Simulation summary

[LAK on r2SCAN geometries] low-density a-InGaZnO₄ model with ρ = 4.75 g·cm⁻³, O atom (bonded to 2 In and 1 Zn; 3.81 Å from the defect) at an O vacancy holding one H (charge -1; as H on metal; the missing O was bonded to 2 In and 1 Zn; nearest metals Zn at 1.8 Å, In at 2.3 Å, In at 2.3 Å, Ga at 3.2 Å and Ga at 3.7 Å) (remark: such values missed their lab check; a learned potential made the glass; metals trap two of the electrons, and in HSE06 such forms are almost never as stable as charge +1): nuclear quadrupole coupling constant C_Q of ¹⁷O = 3.72 MHz